Simulation summary

[r²SCAN] tetragonal Sr5Cu2In (I4/mcm, No. 140): σ_abs/V for a small spherical nanoparticle in water at λ = 400–700 nm = 43 μm²/μm³, σ_abs/V for a small spherical nanoparticle in water at λ = 700–1350 nm = 7.2 μm²/μm³
[r²SCAN] tetragonal Y2RuPd (P4/mmm, No. 123): σ_abs/V for a small spherical nanoparticle in water at λ = 400–700 nm = 20 μm²/μm³, σ_abs/V for a small spherical nanoparticle in water at λ = 700–1350 nm = 7.6 μm²/μm³
[r²SCAN] tetragonal Y3PdAu2 (P4/mmm, No. 123): σ_abs/V for a small spherical nanoparticle in water at λ = 400–700 nm = 33 μm²/μm³, σ_abs/V for a small spherical nanoparticle in water at λ = 700–1350 nm = 5.5 μm²/μm³
[r²SCAN] tetragonal PrRh2B2C (I4/mmm, No. 139): σ_abs/V for a small spherical nanoparticle in water at λ = 400–700 nm = 15 μm²/μm³, σ_abs/V for a small spherical nanoparticle in water at λ = 700–1350 nm = 7.0 μm²/μm³
[r²SCAN] rhombohedral Y2IrZn16 (R3m, No. 160): σ_abs/V for a small spherical nanoparticle in water at λ = 400–700 nm = 14 μm²/μm³, σ_abs/V for a small spherical nanoparticle in water at λ = 700–1350 nm = 4.2 μm²/μm³
[r²SCAN] tetragonal SrZn6Si2 (P4/mmm, No. 123): σ_abs/V for a small spherical nanoparticle in water at λ = 400–700 nm = 9.1 μm²/μm³, σ_abs/V for a small spherical nanoparticle in water at λ = 700–1350 nm = 4.2 μm²/μm³
[r²SCAN] Rh2Ga9 (Pc): σ_abs/V for a small spherical nanoparticle in water at λ = 400–700 nm = 8.8 μm²/μm³, σ_abs/V for a small spherical nanoparticle in water at λ = 700–1350 nm = 3.1 μm²/μm³
[r²SCAN] monoclinic CaMg3Al2 (C2/m, No. 12): σ_abs/V for a small spherical nanoparticle in water at λ = 400–700 nm = 11 μm²/μm³, σ_abs/V for a small spherical nanoparticle in water at λ = 700–1350 nm = 3.1 μm²/μm³